Simulation summary

- ScBiS2 (C2/c), [010] axis strained uniaxially by -0.8%: GGA-PBEsol maximum first-shell bond length around bismuth 2.756 Å, mean lateral strain ε_lat 0.209 %
- bismuthinite (bismuth(III) sulfide), [001] axis strained uniaxially by -1.6%: r2SCAN+D3(BJ) maximum first-shell bond length around bismuth 3.413 Å, mean lateral strain ε_lat 0.435 %
- LaBiAl2O6 (Imm2), [100] axis strained uniaxially by -3%: HSE maximum first-shell bond length around bismuth 3.030 Å, mean lateral strain ε_lat 0.619 %
- KBiO2 (C2/c), +2% equibiaxial strain in (010): r²SCAN maximum first-shell bond length around bismuth 2.367 Å, (010) out-of-plane strain -1.988 %
- α-Bi2SeO5, [001] axis strained uniaxially by +0.8%: r2SCAN+D3(BJ) maximum first-shell bond length around bismuth 2.256 Å, mean lateral strain ε_lat -0.245 %
- Ba2BiTaO6 (C2/m), +2% equibiaxial strain in (100): r²SCAN maximum first-shell bond length around bismuth 2.403 Å, (100) out-of-plane strain -1.232 %
- Bi2Se3 (P21/m), -4.5% biaxial strain in the (100) plane: r²SCAN maximum first-shell bond length around bismuth 3.185 Å, (100) out-of-plane strain 6.021 %
- bismuth bromide (BiBr3) (C2/m), +0.5% equibiaxial strain in (001): r2SCAN+rVV10 maximum first-shell bond length around bismuth 2.880 Å, (001) out-of-plane strain -0.286 %
- Na2YBiTe3Se (Pm), +2% equibiaxial strain in (010): r²SCAN maximum first-shell bond length around bismuth 3.222 Å, (010) out-of-plane strain -0.989 %
- NiBi2 (C2/m), at 1 GPa: r²SCAN maximum first-shell bond length around bismuth 2.900 Å, relative change in volume ΔV/V_0 -2.172 %
- In2BiSbSe4 (P2/m), +0.8% equibiaxial strain in (001): r²SCAN maximum first-shell bond length around bismuth 2.987 Å, (001) out-of-plane strain -0.987 %
- VBiO5 (C2/c), +0.75% equibiaxial strain in (001): r²SCAN maximum first-shell bond length around bismuth 2.127 Å, (001) out-of-plane strain -0.372 %
- InBiO4 (P2/c), +3% equibiaxial strain in (001): r²SCAN maximum first-shell bond length around bismuth 2.221 Å, (001) out-of-plane strain -2.614 %